Simulation summary

Be3AgCu5B (space group P4mm); r2SCAN; calculated band gap 0.00 eV
Ti2GdLiO6 (space group Cmc2_1); HSE06; calculated band gap 4.25 eV
ordered W0.5Mo0.5Te2 (space group Pmma); HSE06; calculated band gap 1.33 eV
CdBaOS (space group Cmcm); r2SCAN; calculated band gap 2.21 eV